DFT results

Compound & Symmetry & System & Theory & E_f [eV] \\
\hline
KPrPdO3 & C2/m & neutral O vacancy, O-rich & r²SCAN & 3.01 \\
spinel ZnFe2O4 & Fd-3m & neutral O vacancy, O-rich & r²SCAN+U & 4.38 \\
tetragonal CuCd₂GaTe₄ & I4̄ & neutral Cu monovacancy (VCu), Cu-rich & r²SCAN+rVV10 & 0.33 \\
monoclinic MnNb₃O₆ & C2/m & neutral O monovacancy (VO), O-rich & r²SCAN & 4.71 \\